Ba2CaS3 (space group P-3m1), phosphorus-for-sulfur substitution (PS) (next to 3 Ba and 3 Ca), sublattice concentration 1/12 by r2SCAN -> net spin magnetisation per cell 0.998 μB, maximum atom-resolved spin moment 0.321 μB